First-principles data

Q: What does WC give for Mg substituting for Ti (8-fold site) in Ti5Ge3 [P63/mcm] (1 in 20) (remark: doubtful: it includes the strain energy of another functional's geometry)?
A: The substitution energy is 1.59 eV.